r2SCAN+rVV10 on rev-vdW-DF2 geometries predicts that an ordered monolayer of the thiol C11H24OS (R-SH → RS* + ½ H2, R = 11-hydroxyundecyl) on (0001) face of bare ruthenium (coverage 4.54 molecules nm⁻², 2 per surface cell) (remark: not checked against measurements) has a per-molecule reaction energy ΔEr (from the uncoated surface and gaseous reactant, ΔEr < 0 favorable) of -3.30 eV and a φ (uncoated substrate) of 5.16 eV.
transition-state theory on optB88-vdW//r2SCAN+rVV10 predicts that the reaction [C4H10N]* + HfCl4 → Cl* + [C4H10N]HfCl3 at a full inhibitor layer of butylamine (bound by BuNH2 → C4H10N* + ½ H2; 6.1 per nm²) on bare copper(111) (cell footprint 1.48 nm², gas pressure set to 10 Pa) (remark: not checked against measurements; from a constrained structure, not a true saddle; with estimated vibrations) has a log k (base 10, k in s⁻¹) for the surface reaction from the adsorbed state at 250 °C of -15.2.
LC-ωPBE-D3(BJ)/SMD//B3LYP-D4 gives the aqueous cleavage of the P-O bond of [PH(O)2-OPH(O)2]²⁻ by water (extra explicit H2O: 3, medium: pure water, mechanism: direct with no adduct, not the lowest path found) (remark: this method missed its lab check; continuum solvation is poor at so high a charge) a free energy of activation ΔG_act (25 °C, max. rise from reactants or any prior minimum) of 136.2 kJ/mol.
r2SCAN+rVV10 on rev-vdW-DF2 geometries predicts that an ordered monolayer of the thiol C2H6S (R-SH → RS* + H*, R = ethyl, H* on a surface anion) on TiO2 (anatase, (101) surface, no adsorbates) (remark: not checked against measurements; a small difference, which magnifies errors; at one density or more, protons moved, so the layer isn't quite the equation's product) has a grafting energy per additional molecule between grafting densities of 2.58 and 3.45 nm⁻² (negative = favourable) of -0.9 eV and a grafting energy per additional molecule between grafting densities of 3.45 and 5.17 nm⁻² (negative = favourable) of -1.0 eV.
r2SCAN on PBEsol geometries predicts that randomly distributed N interstitials in hexagonal Ti [P63/mmc, no. 194] (12.0 defects per 100 lattice sites) has a Fermi-level DOS per atom of 0.66 states/(eV atom).
r2SCAN+rVV10 predicts that the reaction O-AlMe2* + H → O-AlMe(CH2)* + H2 (hydrogen abstraction by a radical; following O-H* + AlMe3 → O-AlMe2* + CH4; the grafted Al is bonded to one O and one OH of the surface) on SiO2(101) surface (α-cristobalite) bearing 4.9 OH/nm² as single silanols (lateral cell area of 1.63 nm²) has a ΔZPE‡ (transition state minus adsorbed state) of -0.08 eV, a zero-point vibrational contribution to the energy of the activated complex, relative to the separated reactants of -0.04 eV, a change in zero-point energy on adsorption, before reaction of 0.03 eV and a zero-point correction to ΔE_rxn, from the separated reactants to the separated products of -0.08 eV.
r2SCAN ΔSCF on r2SCAN+rVV10 geometries gives an N atom (bonded to 2 C and Zr, and to In of the surface) of intact adsorbed Zr(NMe2)4 on bare amorphous InGaZnO4 (coverage 0.86 per nm²) (remark: not checked against measurements; one small patch, and a learned potential made the glass; partly dissociated, with a bond stretched by over 18%) a ΔEb(N 1s) vs. gas-phase Zr[N(CH3)2]4 (N bonded to 2 C and Zr) of 0.97 eV, an initial-state contribution to the N 1s core-level shift relative to N bonded to 2 C and Zr in gas-phase Zr(NMe2)4 of 2.07 eV and a final-state (screening) part of the N 1s shift (relative to N bonded to 2 C and Zr in gaseous Zr(NMe2)4) of -1.10 eV.
r2SCAN-D4//PBE0-D3(BJ) gives the gas-phase reaction WOCl4(CO) → WOCl4 + CO (remark: this method missed its lab check) a bond dissociation enthalpy (BDE) at 298 K of 27.6 kJ/mol.
ωB97M-V//ωB97X-D3(BJ) predicts that gaseous SnH3Me (name: trihydrido(methyl)tin) (remark: not checked against measurements; the ion is at best metastable) has an AEA of -0.63 eV and a vertical detachment energy (VDE) of the anion of 0.85 eV.
LC-ωPBE-D3(BJ)/SMD//B3LYP-D4 gives the conversion of Si(OH)2(OSiH3)(CH2CH3) and H3PO4 to Si(OH)2(CH2CH3)(OP(O)(OH)2) and SiH3(OH) in aqueous medium (undissociated solutes at 1 mol L⁻¹ in pure water, no explicit solvent molecules) (remark: checked against only a few measurements) a change in Gibbs energy on reaction at 25 °C of 6.2 kJ/mol.
HSE06 on r2SCAN+rVV10 geometries gives a vacuum-separated Hf0.5Zr0.5O2 (001) slab containing 2 cation layers and constructed from the monoclinic structure (space group P21/c) (alternating planes of hafnium and zirconium, uptake of 2 H2O per 27 Å² cell on each face) (remark: not checked against measurements; sensitive to the arrangement of H; the k-mesh can miss a band edge) an ionisation energy on the higher-vacuum-level side of 7.31 eV, a lower of the two faces' vacuum levels minus the valence band edge energy of 7.05 eV, an EA (higher-vacuum-level surface) of 1.62 eV, an EA (lower-vacuum-level face) of 1.36 eV and a calculated bandgap energy (counting any surface states) of 5.69 eV.
LAK gives cubic Au4Al [P213, no. 198] (crystal structure from r2SCAN) a ballistic conductance per unit area across the (001) plane of 0.329 ×10¹⁵ S/m², a ballistic conductance per unit area across the (110) plane of 0.333 ×10¹⁵ S/m² and a ballistic conductance per unit area across the (111) plane of 0.336 ×10¹⁵ S/m².
RPBE gives the Ru adatom on Ru/Si-terminated CsCl-type RuSi(211) (ideal cut) (remark: the same calculation in r2SCAN missed its lab check on pure metals' adatoms; its lowest form is Ru on Si's site plus Si adatom; a lower path may exist; uses lower magnetic states in which it wasn't relaxed; this ideal face wouldn't be stable in equilibrium) an Em (⊥ [01-1]) of 1.68 eV, an E_f + Em, diffusion ⊥ [01-1], stoichiometric, 300 °C of 3.54 eV and a migration barrier across [01-1] relative to the lowest metastable state on the path of 1.60 eV.
r2SCAN with HSE06 band edges predicts that a Cu_i center in diamond-cubic Ge (remark: a lower state may be missing; this method missed its lab check) has an upper limit of the stable charge-state range of 1 e and a lower end of the stable charge-state range of 0.00 e.
HSE06-D3(BJ)//r2SCAN+rVV10 predicts that the reaction AsH3 → AsH2* + H* (opening one of the surface's Si-Si bonds) on Si(110), with one H on each top Si atom (1.25 nm² cell) (remark: not checked against measurements) has an energy change of reaction from isolated reactants to adsorbed products of 0.04 eV.
DFT-r2SCAN predicts that a freestanding 0.83 nm (100) film of orthorhombic IrSi [Pnma, no. 62] (slab of 9 atomic layers cleaved to leave Si 1.00 Å above the underlying Ir plane on each face) (remark: this method missed its lab check on elements' work functions) has a WF of 5.07 eV.
ωB97M-V/SMD//B3LYP-D4 predicts that the aqueous cleavage of the Si-Br bond of SiH2(SiH3)-Br (a cluster model of silicon after a halogen's etch) by acid hydrolysis with H3O⁺ (3 further explicit waters, etchant at 1 mol/L, associative path) (remark: this method missed its lab check; no saddle was found, so a constrained structure stands in for it; probably too high, as the hydronium must stay beside the bond) has an electronic energy change from the separated reactants to the first transition state (forming the Si-O bond) of -4.0 kJ/mol.
r2SCAN ΔSCF gives a Zn atom (with a share of the trapped electrons; neighbours O at 1.96, 2.05 and 2.18 Å; nearest metal Zn at 2.57 Å; 1.5 Å from the defect) at an O vacancy (charge 0; the missing O was bonded to 1 In and 3 Zn; nearest metals Zn at 1.5 Å, Zn at 1.7 Å, In at 1.9 Å, Zn at 2.5 Å and Zn at 3.6 Å) in a-InGaZnO (In:Ga:Zn = 1:1:4) (remark: not checked against measurements; a learned potential made the glass) a Zn 2p core-level binding energy shift relative to the Zn average in the defect-free film of 0.12 eV.
TASK gives interstitial H near the interface of amorphous Al2O3 on amorphous InGaZnO4 (0.8 Å into the amorphous InGaZnO4 from interface 1, bonded to 1 O at charge +1, bonded to 1 Ga + 1 Zn at charge -1) (remark: one site in one model; one charge is only metastable; the same calculation in HSE06 missed its lab check) a (+1/-1) charge transition level above the a-InGaZnO4 VBM of 3.30 eV.
r2SCAN with HSE06 band edges predicts that an As_i center in cubic Sc2O3 (at the chemical-potential limit giving the lowest formation energy, Δμ(As) = 0 eV (elemental reference)) (remark: a lower state may be missing; not checked against measurements) has a defect formation energy at the valence band maximum (q = +2) of -0.13 eV, a defect formation energy at the valence band maximum (q = +1) of 2.24 eV, a defect formation energy at the valence band maximum (q = 0) of 6.58 eV, a defect formation energy at the valence band maximum (q = -1) of 10.47 eV, a defect formation energy at the valence band maximum (q = -2) of 14.18 eV and a formation energy (EF = Eg/2) of 5.09 eV.
PBE0-D3(BJ) gives the gas-phase reaction SiH3(NEt2) + HF → SiH3F + HNEt2 (remark: not checked against measurements; the barrier from the reactants' complex may be much higher) a one-step activation enthalpy at 298 K relative to the separated reactants of 1.1 kJ/mol and a ΔS‡ (298 K, 1 bar), one step, relative to separated reactants of -160 J/(mol K).
r2SCAN on PBEsol geometries gives randomly distributed substitutional Si on Ta sites in hexagonal TaN [P-6m2, no. 187] (2.9 defects per 100 lattice sites, i.e. 6% of the Ta sublattice) a Fermi-level DOS per atom of 0.085 states/(eV atom).
RPBE on rescaled r2SCAN geometries gives a free-standing 3.08 nm thick (100) film of Ir [Fm-3m] (16 atomic layers) (remark: this method missed its lab check on elements' work functions) a WF of 5.41 eV.
DFT-r2SCAN predicts that the (411) twin boundary in θ-CuAl2 (remark: not checked against measurements) has a separation work of 2.27 J m-2.
PBE0-D3(BJ)//ωB97X-D3(BJ) gives dissociative electron attachment to gas-phase Si(SiH3)Cl3 yielding Si(SiH3)Cl2⁻ + Cl (remark: not checked against measurements) an Eth (thermochemical, 0 K) of 2.14 eV.
ωB97M-V/SMD//B3LYP-D4 with 12 explicit outer waters gives [Ni(H2O)6]²⁺ + C3H3N2⁻ = [Ni(C3H4N2)(OH)(H2O)4]⁺ + H2O (aqueous) (ligand, in any protonation state: imidazole) (remark: this method missed its lab check; the method's mean absolute error on like measurements is 1.8 log units) a log stability constant (log₁₀ K) at 25 °C of 12.5 and a standard Gibbs free energy change for the reaction at 25 °C of -71.6 kJ/mol.
ωB97M-V/SMD//B3LYP-D4 with no outer waters gives the aqueous conversion of [La(NH2OH)(H2O)7]³⁺ (dodecahedral, singlet, ligand bound by 1 O on N, protonated at amine N) to [La(NH2OH)(H2O)7]³⁺ (square antiprismatic, singlet, ligand bound by 1 amine N, protonated at O on N) (ligand, in any protonation state: hydroxylamine) (remark: not checked against measurements) a ΔG°(25 °C) of 9.3 kJ/mol.
DFT-HSE06 gives freestanding 1T-PtS2 monolayer with one S adatom (remark: depends on the cell's size; not checked against measurements) a binding energy of the free neutral atom to the sheet (positive if bound) of 2.10 eV.
PBEsol + Boltzmann transport with a constant mean free path gives Zr2NiP2 [P63/mmc] (r2SCAN structure) (remark: not checked against measurements) an orbital magnetoresistance with the field perpendicular to the current (three-axis average, field × mean free path = 100 T nm) of 3.3 %, an orbital magnetoresistance with the field perpendicular to the current (three-axis average, field × mean free path = 1000 T nm) of 98 %, a longitudinal orbital magnetoresistance Δρ/ρ at Bℓ = 100 T nm, averaged over three axes of 1.3 % and a longitudinal orbital magnetoresistance Δρ/ρ at Bℓ = 1000 T nm, averaged over three axes of 16 %.
PBE0-D3(BJ)//ωB97X-D3(BJ) predicts that the ionizing collision of an electron with a free PtBr2 molecule producing PtBr + Br⁺ + 2e (remark: not checked against measurements) has an Eth (thermochemical, 0 K) of 14.94 eV.
PBE0-D3(BJ) gives the gas-phase reaction Ru(PhEt)(tBu-dad) → Ru(tBu-dad) + PhEt (PhEt: ethylbenzene, tBu-dad: 1,4-di-tert-butyl-1,4-diazabutadiene) (remark: not checked against measurements; a ground state's spin is unsure) a bond dissociation enthalpy (BDE) at 298 K of 279.5 kJ/mol and an entropy of reaction, ΔS_rxn (T = 298 K, P = 1 bar) of 248 J/(mol K).
r2SCAN+rVV10 predicts that a single Rh adatom at an A-type step on Rh(111) with Co in every other edge site (remark: this method missed its lab check on metal adatoms; the added element's arrangement is assumed) has a ΔE_ads at the bottom of the step, from the free atom (negative for exothermic adsorption) of -5.441 eV.